Calculated properties

Crystal	Space group	System	Method	Remark	Calculated min. direct gap [eV]
TeO3	R-3c	(10-10) surface, 5.7 Å film	HSE	-	2.519
Cr1 K1 Li1 O4	#82	-	HSE12s	-	4.921
As1 Co1 Te1	#198	-	HSE	-	1.199
Bi1 Cl1 F2	#63	(001) surface, t_film = 3.6 Å	HSE	-	4.753
Cd1 Pb2 S2 Se1	#1	(010) surface, t_film = 4.2 Å	HISS	-	2.667
O5 Sc2 Ti1	#63	(001) surface, t_film = 20.0 Å	HSE	-	5.068
ThIrBi	F-43m	(110) surface, 7.2 Å film	HISS	doubtful: the k-points may have missed a band edge, or a crossing of bands	0.184
Ba2 S3 Se1 Ti1	#71	-	HISS	-	1.006
perovskite BiInO3	#33	(010) surface, t_film = 11.3 Å	HSE	-	3.772
Ba2 Cu1 Li1 P2	#187	(11-20) surface, t_film = 4.3 Å	HISS	-	1.170
La2SnO5	Pbam	-	HISS	-	4.677
Br1 Sb1 Sr2	#141	(101) surface, t_film = 5.8 Å	HSE12	-	2.115
K2 Pt1 Sb2	#63	(100) surface, t_film = 6.9 Å	HISS	doubtful: the cells may differ in a second way, such as a distortion that only some of them made, so their differences needn't come from the stated change	1.825
Ba1 Mg2 O8 P2	#147	(10-11) surface, t_film = 8.0 Å	HISS	-	6.855
Li2BaAs2	I4/mmm	(100) surface, 13.5 Å film	HSE03	-	0.810
O4 Sb1 Sc1	#14	(001) surface, t_film = 5.3 Å	GGA-PBEsol	-	2.156